Calculated properties

formula & space group & method & ΔE$_{f}$ [eV per atom] \\
\hline
Li3Be3SiAs2 & P-6m2 & DFT-r2SCAN & -0.29 \\
B$_{3}$N$_{3}$H$_{2}$ & Pm & HSE06+D3 & -0.94 \\
Li3CrO4 & Pmn21 & DFT-HSE06 & -2.02 \\
Li2SrSnS4 & I-42m & DFT-PBEsol & -1.26 \\
Zr$_{2}$PNI$_{2}$ & P2$_{1}$/m & r²SCAN+D4 & -1.37 \\
BaZnTh$_{2}$N$_{4}$ & P$\bar{3}$m1 & r²SCAN+rVV10 & -1.30 \\
SrPd$_{2}$Al$_{2}$ & P4/nmm & DFT-r2SCAN & -0.77 \\
Ra$_{2}$ZnTeO$_{6}$ & Fm$\bar{3}$m & DFT-r2SCAN & -2.10 \\